Calculated properties

crystal, symmetry, case, theory, surface energy [J/m²]
Ga2Co, No. 123, (111) facet, r²SCAN, 1.3
MnRb3Br5, No. 140, (112) facet, r²SCAN, 0.2
Ni4Nb4Si7, No. 139, "(321) facet, non-spin-polarized", r²SCAN, 2.1
Y4In2O, P21/m, (010) surface, r²SCAN, 1.1
In8Cu7AgTe16, No. 82, (114) facet, r²SCAN, 0.4
InPt2SrGe, No. 129, (103) facet, r²SCAN, 0.9
Ge2SiSe6, No. 15, (110) facet, r2SCAN+rVV10, 0.5
La16RhSi11, P-4, (110) surface, r²SCAN, 1.0
ordered Mg0.5Cd0.5Se, No. 122, (110) facet, r2SCAN+rVV10, 0.6
Ti6ON, P-31c, (11-22) surface, r²SCAN, 2.0
MoNiSr2O6, No. 87, (100) facet, r2SCAN+U, 1.1
ZnCu2SiSe2S2, No. 7, (010) facet, r²SCAN, 0.4
BiNaS2, No. 166, (21-34) facet, r2SCAN+rVV10, 0.5
Ti2HfGe, No. 63, (131) facet, r2SCAN+rVV10, 2.1
MoGa2O6, No. 136, (110) facet, r2SCAN+rVV10, 0.8
Mo2Mg4O9, No. 165, (10-13) facet, r²SCAN, 1.1